DFT results

Task: estimate the DFT-PBEsol result for Cd3 Co2 Ni1 (space group P4/mmm).
Answer: single-crystal elastic constant C13 122.3 GPa, single-crystal elastic constant C33 123.4 GPa, single-crystal elastic constant C44 99.06 GPa, max. atomic spin moment ms 1.055 Bohr magnetons and Voigt-Reuss-Hill Poisson ratio ν_VRH 0.380

Task: estimate the DFT-PBEsol result for Li1 Se1 Te1 Y1 (space group P3m1).
Answer: single-crystal elastic constant C13 21.95 GPa, single-crystal elastic constant C33 52.26 GPa, single-crystal elastic constant C44 3.71 GPa and Voigt-Reuss-Hill Poisson ratio ν_VRH 0.363

Q: What does DFT-PBEsol give for Al1 La1 Li2 O4 (space group I4̄2m)?
A: The single-crystal elastic constant C13 is 85.08 GPa, the single-crystal elastic constant C33 is 143.7 GPa, the single-crystal elastic constant C44 is 51.46 GPa, the Voigt-Reuss-Hill Poisson ratio ν_VRH is 0.305, the longitudinal acoustic velocity (polycrystalline average) is 6.550 km/s and the vt (polycrystal) is 3.469 km/s.

Q: What does DFT-PBEsol give for B1 C1 Nb1 Zr1 (space group P4/mmm)?
A: The single-crystal elastic constant C13 is 104.3 GPa, the single-crystal elastic constant C33 is 553.6 GPa, the single-crystal elastic constant C44 is 133.3 GPa, the ħω_p (directional average) is 3.368 eV, the ωp (basal plane) is 3.325 eV and the Drude plasma energy ħω_p along the c axis is 3.454 eV.